rev-vdW-DF2 predicts that PdPt₅S₁₂ (C2/m, No. 12) has an atomic volume of 19.1 Å3/atom.

AM05 predicts that a neutral Pt vacancy in a sheet of Pt3NiO8 (36-atom cell) has a maximum spin magnetic moment on a single atom of 0.216 Bohr magnetons.

HSEsol gives V_{Se}⁰ (next to 3 Cr and 1 Cu) in Cr₃Cu₂SbSe₈ (R-3m, No. 166) (28-atom cell) a total spin moment m_s of the cell of 18.13 Bohr magnetons and a maximum spin magnetic moment on a single atom of 3.324 Bohr magnetons.

DFT-PBEsol gives CoPd2PtNi8B4 (Cm) a DOS within ~0.4 eV of E_F of 0.834 states/eV per atom, a spin polarization ratio near the Fermi energy of -14.94 %, a maximum spin magnetic moment on a single atom of 1.150 Bohr magnetons and a ΔE_mix vs. Amm2 PdPtNi₄B₂ and Amm2 CoPdNi₄B₂ of -1.518 meV/atom.

DFT-HSE06 gives Ti2VC (P63/mmc) a DOS within ~0.2 eV of E_F of 0.710 states/eV per atom.

SG4 predicts that Y_{Hf} (12-fold site) in Hf₅Te₄ (I4/m, No. 87) (6.67% Y) has a DOS within ~0.4 eV of E_F of 0.600 states/eV per atom.

DFT-HSE06 gives the (001) facet of CoIr₂ (C2/m, No. 12) (12.0 Å film) a calculated energy band gap of 0.00 eV.

LDA (VWN) gives a 2D form of AuLaSTe (R-3m, No. 166) (2 layers) a DOS within ~0.2 eV of E_F of 0.035 states/eV per atom.

LDA (VWN) predicts that Co_{Pd} (next to 2 Au and 10 Pd) in AuPd₇ (Fm-3m, No. 225) (14.3% Co) has a DOS within ~0.4 eV of E_F of 1.460 states/eV per atom and a maximum spin magnetic moment on a single atom of 2.155 Bohr magnetons.

SCAN predicts that TlKS (Pnma) has a ΔH_f of -0.87 eV per atom.

r2SCAN+D3(BJ)-ATM predicts that the (11-20) surface of Hf2GaN (R3m) (4.8 Å film) (remark: doubtful: it includes the strain energy of another functional's geometry) has an E_surf of 2.15 J/m^2.

DFT-HSE06 predicts that IrK₄O₄ (C2/m, No. 12) has a cell parameter a of 9.231 Å, a b of 6.337 Å and a c-axis length of 6.217 Å.

AM05 gives Au_{Cd} in CdBeSi₂As₄ (I-4, No. 82) (1 in 4) (remark: doubtful: it includes the strain energy of another functional's geometry) a substitutional energy of 0.67 eV.

SOGGA gives the (100) surface of Co3NiSiGe (Pmn21) (7.4 Å film) (remark: doubtful: it includes the strain energy of another functional's geometry) an E_surf of 2.58 J/m^2.

DFT-HSE06 predicts that Sn substituting for Sb in Ca6NiSb2 (P-62m) (1 in 12) has a DOS within ~0.4 eV of E_F of 0.504 states/eV per atom.

DFT-r2SCAN gives V_{N}⁰ (site 2 of 4) in Nb₂TaN₃ (P-3m1, No. 164) (48-atom cell, from the pure elements) an E_f of 3.25 eV.

r2SCAN+SOC gives IrLaSr (P2₁/m, No. 11) a DOS within ~0.4 eV of E_F of 0.548 states/eV per atom.

MS-B86bl predicts that the (0001) facet of CuCo₄ (R-3m, No. 166) (10.1 Å film) has a DOS within ~0.2 eV of E_F of 0.566 states/eV per atom, a spin polarization ratio near the Fermi energy of -47.33 % and a maximum spin magnetic moment on a single atom of 1.797 Bohr magnetons.

DFT-r2SCAN predicts that Ag3ScAl2O6 (C2/m) has an atomic volume of 11.9 Å3/atom.

DFT-r2SCAN gives the (110) facet of RuMo₄Nb₅ (P4/mmm, No. 123) (6.8 Å film) a DOS within ~0.2 eV of E_F of 1.046 states/eV per atom.

DFT-r2SCAN predicts that V_{Sc}⁰ (next to 8 Au) in Au₃PtSc₄ (Pmmm, No. 47) (32-atom cell, from the pure elements) has an E_f of 1.82 eV.

DFT-HSE06 predicts that Co₂Fe₃CrY₂C₂ (Fmmm, No. 69) (remark: doubtful: the cell isn't fully relaxed) has a ΔH_f of 0.09 eV per atom.

DFT-PBEsol predicts that ScY₃Sb₃Te (Amm2, No. 38) has an atomic volume of 27.6 Å3/atom.

PET-OMAD-S (machine-learned potential) predicts that MoWPt2 (C2/m) has a ΔH_f of -0.31 eV per atom.